DFT results

willemite-II trisilicon tetranitride, neutral silicon vacancy (V_Si), 28-atom cell by mBJ → net spin moment of the cell 4 μB, largest spin moment on one atom 0.557 μB
MoSTe (space group P-3m1) by PET-OMat-S+D3(BJ) (machine-learned potential) → energy of formation -0.59 eV per atom
ordered GaP0.5Sb0.5(110) surface (space group Pmn21), 10.7 Å film by RPBE → electron affinity 3.80 eV
Ag1 Na1 O1(110) surface (space group I4/mmm), 13.2 Å film by PBEsol → ionization potential 3.99 eV